We ran DFT-r2SCAN on a Cr_{Ba} center in tetragonal BaTiO3 in P4mm, tetragonal (remark: the perfect host is probably unstable at 0 K) and found that its closest chromium–oxygen distance, charge state +4 is 1.56 Å, its Cr off-site displacement, q = +4 is 1.26 Å, its closest chromium–oxygen distance, charge state +3 is 1.53 Å, its Cr off-site displacement, q = +3 is 1.22 Å, its closest chromium–oxygen distance, charge state +1 is 1.87 Å and its Cr off-site displacement, q = +1 is 1.18 Å.
When the Ir + Ir system (two neutral atoms in free space) (classical trajectories on the repulsive branch of the lowest potential curve found, at the stated c.m. energy) is calculated with scalar-relativistic ωB97M-V (remark: not checked against measurements), the MTCS at 100 eV is 5.24 Å², the MTCS at 300 eV is 3.64 Å², the MTCS at 1000 eV is 2.23 Å² and the MTCS at 3000 eV is 1.32 Å².
When a Ti_{i} center in Ta3N5 in Cmcm, orthorhombic (using elemental reference phases for the atomic chemical potentials) is calculated with rev-vdW-DF2 with HSE06 band edges (remark: a lower state may be missing; not checked against measurements), the ΔHf (EF = E_VBM + Eg/2) is -3.37 eV and the thermodynamically stable charge state at EF = E_VBM + Eg/2 is 4 e.
When ZrO2 in the monoclinic P21/c phase (pinned to the (011) surface mesh of the polar phase at -3% biaxial strain, own lowest-energy film orientation) is calculated with HSE06 on r2SCAN+rVV10 geometries (remark: not checked against measurements), the theoretical Eg is 5.55 eV.
When an inhibitor layer of HCOOH (bound by HCOOH + OH* → CHO2* + H2O) on non-crystalline HfO2 with 6.7 surface OH groups per square nanometer (surface cell area 1.19 nm²) is calculated with r2SCAN+rVV10 (remark: this method missed its lab check on layers' densities and losses; one patch of a glass that a learned potential made), the ΔE per molecule added, θ = 0 → 0.8 nm⁻² is -0.59 eV, the ΔE per molecule added, θ = 0.8 → 1.7 nm⁻² is -0.52 eV, the ΔE per molecule added, θ = 1.7 → 2.5 nm⁻² is -0.70 eV, the ΔE per molecule added, θ = 2.5 → 3.3 nm⁻² is -0.33 eV, the ΔE per molecule added, θ = 3.3 → 4.2 nm⁻² is -0.69 eV and the ΔE per molecule added, θ = 4.2 → 5 nm⁻² is -0.21 eV.
When near-surface B out-diffusion in Ru(0001) (boron at 1.7 atoms per nm², moving from its lowest energy minimum at depths of 2.15 to 4.3 Å to its lowest at depths up to 2.15 Å) is calculated with BEEF-vdW + harmonic transition-state theory on rescaled rev-vdW-DF2 geometries and vibrations (remark: not checked against measurements), the decadic logarithm of the 200 °C rate coefficient in s⁻¹ is -7.8, the decadic logarithm of the 300 °C rate coefficient in s⁻¹ is -4.2 and the decadic logarithm of the 400 °C rate coefficient in s⁻¹ is -1.6.
We ran r2SCAN ΔSCF on the Sn_{Zn}–Sn_{Zn} complex in wurtzite ZnO in P63mc, hexagonal (charge +2, atom: O with 2 Zn at 1.99 to 2.01 Å and 2 Sn at 2.15 Å, 2.1 Å from the defect) (remark: such values missed their lab check) and found that its O 1s XPS chemical shift relative to the defect-free host is 0.80 eV, its initial-state term of ΔEB(O 1s) (defective minus perfect crystal) is 1.33 eV and its final-state term of the O 1s CLS (referenced to the defect-free bulk) is -0.53 eV.
When the gas-phase dissociative electron attachment e⁻ + EtNH2 → NH2CH2CH2 + H⁻ (parent molecule: ethylamine) is calculated with PBE0-D3(BJ)//ωB97X-D3(BJ) (remark: not checked against measurements), the thermodynamic threshold (T = 0 K) is 3.57 eV.
We ran r2SCAN+rVV10 on tricarbonyl(2,3-dimethylbutadiene)ruthenium adsorbed on 4H-SiC(0001), with one OH on each top Si atom (molecular adsorption, coverage 1.02 nm⁻²) (remark: an idealized termination) and found that its d_min(H···O) for O-H···O hydrogen bonds donated by the surface is 2.28 Å.
When aqueous germanium–germanium bond oxidation in the Ge(GeH3)(OH)2–GeH3 cluster model of Ge with ClO⁻ as the oxidant (multistep oxidation in 1 M etchant with 3 extra explicit solvent waters) is calculated with ωB97M-V/SMD//B3LYP-D4 (remark: this method missed its lab check; the change with temperature is unreliable; ωB97M-V's barriers for Ge and SiGe are far above those from measured etch rates), the ΔG‡ at 80 °C (maximum rise in G from the reactants or any prior minimum) is 97.5 kJ mol⁻¹ and the log10 of the per-bond transition state theory rate in s⁻¹ at 80 °C in 1 M etchant is -1.6.
We ran ωB97M-V//ωB97X-D3(BJ) on the gas-phase dissociative ionization e⁻ + SiPhCl2 → SiPhCl + Cl⁺ + 2 e⁻ (remark: not checked against measurements) and found that its thermodynamic threshold (T = 0 K) is 16.12 eV.
We ran transition-state theory with Eckart tunneling on ωB97M-V//ωB97X-D3(BJ) on the gas-phase silylation Cu(P(CH3)3)Cp + SiH4 → Cu(P(CH3)3)(SiH3) + CpH (remark: not checked against measurements) and found that its log10 of the fraction of collisions leading to reaction at 100 °C (high-pressure limit) is -21.5, its log10 of the fraction of collisions leading to reaction at 200 °C (high-pressure limit) is -17.9, its log10 of the fraction of collisions leading to reaction at 300 °C (high-pressure limit) is -15.5 and its log10 of the fraction of collisions leading to reaction at 400 °C (high-pressure limit) is -13.8.
When one CH4 molecule in porous low-k organosilicate glass (SiCOH) with two methyl groups per three Si atoms (simulated as Si27C18O45H54) (bottleneck geometry for a single cell: centre to nearest atom of the empty glass 2.79 Å, shortest guest–glass separation H···H 2.40 Å) is calculated with PBE0-D3(BJ) on r2SCAN+rVV10 geometries (remark: not checked against measurements; the glass is a bond-switching model; what the saddle joins is unconfirmed; one of the path's saddles is unconfirmed, so the barrier may be too low; a lower path may be missing; the top is approximate, as no saddle converged), the permeation barrier (highest point on the lowest-barrier path through the glass, relative to the free gas) is -0.15 eV and the activation energy for diffusion, from the most stable site to the top of the easiest path through the glass is 0.14 eV.
We ran DFT-PBEsol on a single H adatom on W(110) (remark: the same calculation in r2SCAN+rVV10 missed its lab check on barriers) and found that its Ed (hopping, easiest direction) is 0.092 eV and its activation energy for adatom hopping in the second easiest direction is 0.223 eV.
We ran HSE06 on r2SCAN+rVV10 geometries on rutile TiO2 ((100) film strained 25% of the way to the lattice of WO2, space group Pnnm) (remark: not checked against measurements) and found that its theoretical Eg is 3.45 eV.
When interfacial Al at coincident Mo(110)/Ru(0001) (solute replaces Mo, solute–interface distance 1.2 Å, concentration 1 atom per 1.05 nm², surface meshes matched 15:16, azimuthal rotation 24.7°, epitaxial strains in Ru of 3% and 0.9%) is calculated with DFT-r2SCAN (remark: not checked against measurements; an idealized interface, with no sites tried inside the Ru), the energy change on moving the solute from a substitutional site in bulk Mo to the segregation site is -0.25 eV.
When an As dangling bond (backed by two Ga and one As) with added H near the interface of Al2O3 on As-terminated GaAs(001) (interface 2: GaAs(001)/Al2O3, lower GaAs face, As termination, 1.2 Å into GaAs) is calculated with DFT-HSE06 (remark: one site in one model; a lower structure may be missing; not checked against measurements), the binding energy with respect to free atomic hydrogen (positive if favorable) for a Fermi level at the GaAs valence band edge is 2.41 eV, the BE w.r.t. free H atom (positive = bound, midgap EF in GaAs) is 1.79 eV and the energy cost of removing the bound H as a free atom with EF at the conduction band edge of GaAs is 1.16 eV.
When wurtzite GaN with Y on 8.33% of the cation sites ((0001) film at 0% biaxial strain, one quasi-random Ga44Y4N48 cell) is calculated with DFT (LDA) (remark: not checked against measurements), the a is 3.206 Å and the c-axis length is 5.172 Å.
We ran PBE0-D3(BJ) on the gas-phase reaction Si(tBu)(NMe2)3 → SiH(NMe2)3 + Me2C=CH2 (remark: not checked against measurements) and found that its single-step enthalpy barrier at 298 K is 345.7 kJ mol⁻¹ and its ΔS^‡ for one step at 298 K, 1 bar is -14 J/(mol K).
When a Va_{Si} center in sinoite (Si2N2O) (spin state with total moment 1 μB for defect charge -1 and 0 μB for defect charge -2, metastable form of the defect at charge -2) is calculated with DFT-r2SCAN (remark: one charge is never the lowest (negative U); other motions may carry the capture; the carrier moves to other atoms on the way, and a lower barrier may exist; such barriers missed their lab check, and real ones can be far lower), the hole capture barrier from Marcus theory (initial charge state -2) is 0.25 eV.
When Si(CH3)2(N(C(CH3)(NCH3))(CH3))* on Ir(111) is calculated with rev-vdW-DF2, the shortest N–Ir bond length between adsorbate and surface is 2.09 Å, the shortest Si–Ir bond length between adsorbate and surface is 2.33 Å, the max. C-N bond length (adsorbate) is 1.50 Å, the C–C bond length in the adsorbate is 1.51 Å, the length of the N–Si bond in the adsorbed state is 1.96 Å and the max. Si-C bond length (adsorbate) is 1.90 Å.
When Be-substituted Pbca HfO2 (antipolar orthorhombic), Be/(all cations) = 6.25%, compensating O vacancy site fraction = 3.12% (fully relaxed, single Hf30Be2O62 SQS) is calculated with DFT-r2SCAN (remark: not checked against measurements), the energy relative to the polar o-phase (Pca2_1) is -1.7 meV per formula unit.
When Si3Ge in the P-4m2 structure with 6.25% substitution of Ge by Al (7.5×10²⁰ cm⁻³) (ordered alloy phase, periodic dopants in the neutral charge state, undoped r2SCAN lattice vectors, spin-orbit effects omitted) is calculated with DFT-r2SCAN (remark: not checked against measurements), the Fermi level depth below the valence band maximum (undoped host, rigid-band approximation, same hole concentration) is 0.285 eV and the electronic density of states at EF from the undoped band structure, held rigid with the same number of valence band holes is 4.4e+21 per eV per cm³.
When I in place of one Si atom 3.1 Å below the Si-terminated C54-TiSi2(111) surface (axes a < b < c) is calculated with BEEF-vdW on rescaled rev-vdW-DF2 geometries (remark: the same calculation in rev-vdW-DF2 missed its lab check on pure metals; the clean surface is partly reconstructed), the energy to replace one silicon atom with iodine, referred to gaseous HI less half a molecule of H2 and to solid silicon is 2.91 eV and the E_segr from a like site at 4.4 Å depth to this site (negative if exothermic) is -0.01 eV.
We ran ωB97M-V//ωB97X-D3(BJ) on the gas-phase dissociative ionization e⁻ + Si(nPr)Cl → Si(nPr)⁺ + Cl + 2 e⁻ (remark: not checked against measurements) and found that its thermodynamic threshold (T = 0 K) is 11.07 eV.
When Al-doped tetragonal (P42/nmc) ZrO2 with Al on 6.25% of cation sites and compensating vacancies on 1.56% of O sites (in-plane lattice fixed to the polar phase's (111) plane at -1% biaxial strain, most stable orientation of this phase, one Zr30Al2O63 special quasirandom structure) is calculated with DFT (LDA) (remark: not checked against measurements), the average ion-clamped dielectric constant ε∞ is 5.42.
We ran r2SCAN+rVV10 on the reaction [C5H7O2]* + RuCp2 → C5H5* + [C5H7O2]Ru(C5H5) (RuCp2 = bis(cyclopentadienyl)ruthenium) at a full inhibitor layer of acetylacetone (enol) (bound by Hacac + NH2* → C5H7O2* + NH3; 3.4 per nm²) on amorphous Si3N4 with 4.3 NH2 and 4.3 NH per nm² (1.16 nm² cell) (remark: not checked against measurements; from a constrained structure, not a true saddle; its edge-sharing tetrahedra may be unusually reactive; one patch of a glass that a learned potential made; the slab has a lower form) and found that its TS energy relative to separated reactants is 6.42 eV and its activation energy Ea referenced to the adsorbed state is 7.06 eV.
When aqueous-phase scission of the niobium–oxygen bond in NbO(OH)2-ONbO(OH)2 (a molecular model for Nb2O5) by the F⁻ ion (3 additional explicit water molecules, 1 M etchant, pathway in which the metal first binds the incoming group) is calculated with r2SCAN-D4/SMD//B3LYP-D4 (remark: this method missed its lab check; the metal has fewer neighbors than in many solids, so may react far more easily than its film; the metal may hold too few waters; ωB97M-V's barriers on metals are below measured ones; forms with a further bridge, which can be much lower, were left out), the ΔG‡ at 25 °C (maximum rise in G from the reactants or any prior minimum) is 44.7 kJ mol⁻¹ and the log10 of the per-bond transition state theory rate in s⁻¹ at 25 °C in 1 M etchant is 5.0.
When Mo-site-doped 2H-MoSe2 (P63/mmc) with an atomic ratio Nb/(Mo + Nb) of 3.12% (5.0×10²⁰ cm⁻³) (periodically doped bulk layered solid, neutral dopants, cell held at the pristine r2SCAN+rVV10 size and shape, no spin-orbit interaction) is calculated with TASK on r2SCAN+rVV10 geometries (remark: not checked against measurements), the band velocity at EF normalised to the undoped value after correction for band folding by the dopant array is 0.96, the spectral weight retained by the unfolded band at EF is 78 %, the Nb character of the band at the Fermi surface is 6.0 % and the contribution of the replaced host atom to the band at the Fermi surface before doping is 2.2 %.
When surface-bound CN on silicon-terminated tetragonal WSi2(112) is calculated with r2SCAN+rVV10//rev-vdW-DF2 (remark: the same calculation in rev-vdW-DF2 missed its lab check), the formation energy E_f with respect to gaseous CH4, NH3 and H2 is 2.54 eV.
When the reaction OH* + aniline → NHPh* + H2O on hydroxylated hexagonal La2O3(0001), with 10.0 OH per nm² (1.20 nm² cell, gas at 10 Pa) is calculated with transition-state theory on ωB97M-V//r2SCAN+rVV10 (remark: r2SCAN+rVV10 missed its lab check on sticking probabilities; includes a rearrangement of the surface; the slab has a lower form; the surface has many forms, and lower ones may exist), the log10 of net reaction events per site per second at 150 °C, disregarding competing reactions is -4.2, the log10 of net reaction events per site per second at 250 °C, disregarding competing reactions is -2.8, the log10 of net reaction events per site per second at 350 °C, disregarding competing reactions is -1.9 and the log10 of net reaction events per site per second at 450 °C, disregarding competing reactions is -1.2.
We ran DFT-HSE06 on H interstitial near the amorphous Al2O3/amorphous InGa3Zn2O8 interface (5.5 Å deep in the amorphous InGa3Zn2O8 measured from interface #2, number of bonds: 1 to O for charge +1 e, 2 to Ga for charge -1 e) (remark: one site in one model; shallow levels aren't counted) and found that its stable charge q between the valence and conduction band edges of a-InGa3Zn2O8 is 1 e.